DFT results

Calculations on C$_6$H$_5$Cl$_2$NO (P2$_1$/c) with r²SCAN+rVV10 shifted to the HSE06 gap yield a RI (long-wavelength limit) of 1.81, an ε$_∞$ of 3.29, a RI at 589 nm of 1.87, a birefringence Δn at long wavelengths of 0.224, a birefringence (λ = 589 nm) of 0.254 and an Abbe's number of 17. Calculations on Ta$_3$P$_6$TeO$_{24}$ (R3) with DFT-r2SCAN yield an average Bader volume of Ta of 9.5 Å3, an average Bader volume of P of 2.8 Å3, an average Bader volume of Te of 13.5 Å3 and an average Bader volume of O of 16.5 Å3. With DFT-r2SCAN, we obtain for MnP-type IrSi (Pnma) an average Bader volume of Ir of 19.3 Å3 and an average Bader volume of Si of 9.0 Å3. With DFT-r2SCAN, we obtain for TiCrGaC (P$\bar{6}$m2) a number of electrons in occupied 4p states per Ga atom of 2.2, a mean energy of the filled gallium 4p states measured from the Fermi level of -2.97 eV, a number of electrons in occupied 2p states per C atom of 3.3 and a mean energy of the filled carbon 2p states measured from the Fermi level of -4.13 eV.